Formula  Symmetry  System  Theory  Remark  Result
Ti4C3Sb  No. 194  N atom occupying a C lattice site (site 2 of 2), 5.56% N  r2SCAN  -  near-Fermi-level density of states (DOS, window half-width ≈ 0.4 eV) 0.423 states/eV per atom
ordered Cd0.875Hg0.125S0.875Se0.125  No. 8  neutral S vacancy defect (site 4 of 5), 32-atom cell, from the pure elements  LDA  doubtful: it includes the strain energy of another functional's geometry  formation energy 3.11 eV
SnPbSe2  No. 10  S atom occupying a Se lattice site (site 4 of 4), 1 in 16  LDA  -  ΔE_sub -0.17 eV
HgCu2GeSTe3(010) slab  No. 8  4.2 Å film  r2SCAN  -  mean nearest-neighbour (NN) spacing 2.394 angstrom; film thickness (nucleus to nucleus) 4.289 angstrom; min. internuclear distance 2.212 angstrom